* KPtO6I (P312), +0.75% biaxial strain in the (11-20) plane: DFT (LDA) elastic strain energy 0.506 meV per atom, average in-plane stress (tensile positive) 0.704 GPa
* alpha-quartz SiO2 (P3221), +2.25% shear strain between [1-100] and [0001]: r2SCAN+D3(BJ) elastic strain energy 1.218 meV per atom, shearing stress (τ) 1.399 GPa
* Hg2Cd3S4Se (R3m), +2% biaxial strain in the (0001) plane: DFT-r2SCAN elastic strain energy 5.839 meV per atom, average in-plane stress (tensile positive) 1.760 GPa
* InGa4P5 (R3m), +2% uniaxial strain along [0001], other dimensions held: MACE-MPA-0 (machine-learned potential) elastic strain energy 3.881 meV per atom, axial stress under uniaxial loading (tensile positive) 2.779 GPa
* 4H-GaSe, +2% uniaxial strain along [11-20]: rVV10 elastic strain energy 2.374 meV per atom, axial stress under uniaxial loading (tensile positive) 1.466 GPa
* Rb4HClBr2 (P2/m), -1% uniaxial strain along [001]: DFT-r2SCAN elastic strain energy 0.172 meV per atom, axial stress under uniaxial loading (tensile positive) -0.147 GPa
* wurtzite GaN, -2.4% uniaxial strain along [1-100]: DFT-r2SCAN elastic strain energy 6.312 meV per atom, axial stress under uniaxial loading (tensile positive) -7.284 GPa
* cubic CdTe, +1.6% uniaxial strain along [110], other dimensions held: PBEsol+D3 elastic strain energy 1.691 meV per atom, axial stress under uniaxial loading (tensile positive) 1.004 GPa
* Cu2HgSiSe4 (I-42m), -3% biaxial strain in the (001) plane: DFT-r2SCAN elastic strain energy 9.685 meV per atom, average in-plane stress (tensile positive) -2.359 GPa
* B1 AlN, -3.6% biaxial strain in the (001) plane, other dimensions held: WC elastic strain energy 46.78 meV per atom, average in-plane stress (tensile positive) -27.73 GPa
* HgSe (P3221), -1.5% uniaxial strain along [1-100]: DFT (LDA) elastic strain energy 0.834 meV per atom, axial stress under uniaxial loading (tensile positive) -0.628 GPa
* Cu2HgZrSe2Te2 (Fmm2), -1% biaxial strain in the (100) plane: PET-OMat-S (machine-learned potential) elastic strain energy 1.287 meV per atom, average in-plane stress (tensile positive) -0.721 GPa
* SrZnC2O6 (R-3), +1.5% biaxial strain in the (10-10) plane: DFT-PBEsol elastic strain energy 1.919 meV per atom, average in-plane stress (tensile positive) 1.768 GPa
* Al2GeTe (I-42d), +1.5% shear strain between [100] and [001]: PET-MAD-S 1.6 (machine-learned potential) elastic strain energy 0.747 meV per atom, shearing stress (τ) 0.616 GPa
* LaIrH6 (R-3m), -1.2% biaxial strain in the (11-20) plane: vdW-DF-cx elastic strain energy 1.325 meV per atom, average in-plane stress (tensile positive) -1.968 GPa
* Cs2SrPb2Se4 (C2/m), -1% biaxial strain in the (001) plane: SevenNet-l3i5 (machine-learned potential) elastic strain energy 0.799 meV per atom, average in-plane stress (tensile positive) -0.335 GPa
* Mg2ZnCdTe4 (Pm), -2.4% biaxial strain in the (001) plane: SevenNet-l3i5 (machine-learned potential) elastic strain energy 6.610 meV per atom, average in-plane stress (tensile positive) -1.316 GPa
* LaInO3 (P63/mmc), +2.4% biaxial strain in the (0001) plane: PET-OMat-S (machine-learned potential) elastic strain energy 8.633 meV per atom, average in-plane stress (tensile positive) 3.483 GPa
* B1 ZnO, -1.5% uniaxial strain along [001]: rigid-ion Morse (force field) elastic strain energy 1.792 meV per atom, axial stress under uniaxial loading (tensile positive) -4.381 GPa
* B2NP (Pmc21), -2.4% biaxial strain in the (100) plane: GFN1-xTB (tight binding) elastic strain energy 20.74 meV per atom, average in-plane stress (tensile positive) -16.32 GPa
* Mg2GaPN4 (Pmn21), +0.8% biaxial strain in the (001) plane: DFT-r2SCAN elastic strain energy 1.573 meV per atom, average in-plane stress (tensile positive) 2.831 GPa
* YHBr2 (P63/mmc), +2.4% biaxial strain in the (0001) plane, other dimensions held: r2SCAN+D3(BJ) elastic strain energy 9.482 meV per atom, average in-plane stress (tensile positive) 2.711 GPa
* RuNi2Cu (P-6m2), -2.25% uniaxial strain along [1-100]: MACE-MPA-0 (machine-learned potential) elastic strain energy 4.328 meV per atom, axial stress under uniaxial loading (tensile positive) -5.083 GPa
* Al5As3Sb2 (Imm2), +3% biaxial strain in the (001) plane: PET-MAD-S 1.6 (machine-learned potential) elastic strain energy 12.33 meV per atom, average in-plane stress (tensile positive) 2.538 GPa